Computed values

GaF$_{3}$(01$\bar{1}$2) with a single extra GaF$_{3}$ formula unit, reaction Ga* + 3 F* + 2 Sn(acac)2(g) → GaF(acac)2(g) + 2 SnF(acac)(g) at the added Ga atom (originally bonded to 6 F), cell area 2.01 nm²
functional: RPBE//r2SCAN+rVV10
remark: r2SCAN+rVV10 missed its lab check on which materials etch
net reaction energy per atom removed: -0.63 eV

HfF4(100), reaction Hf* + 4 F* + 2 H(Me2amd)(g) → Hf vacancy + HfF2(Me2amd)2(g) + 2 HF(g) (Me2amd = N,N'-dimethylacetamidinate) at a top Hf atom (originally bonded to 6 F), 1.52 nm² cell
functional: RPBE//r2SCAN+rVV10
remark: r2SCAN+rVV10 missed its lab check on which materials etch
net reaction energy per atom removed: 2.03 eV

SnF$_{4}$(001), reaction Sn* + 4 F* + H(Me2amd)(g) → Sn vacancy + SnF3(Me2amd)(g) + HF(g) (Me2amd = N,N'-dimethylacetamidinate) at a top Sn atom (originally bonded to 6 F), cell area 1.65 nm²
functional: ωB97M-V//r2SCAN+rVV10
remark: r2SCAN+rVV10 missed its lab check on which materials etch
net reaction energy per atom removed: 3.65 eV

bulk solid phase of ZrF$_{4}$ (C2/c), etch reaction ZrF4(s) + CO(g) → ZrF4(CO)(g)
functional: ωB97M-V//r2SCAN+rVV10
remark: only r2SCAN+rVV10 has a lab check's verdict
net reaction energy per atom removed: 2.32 eV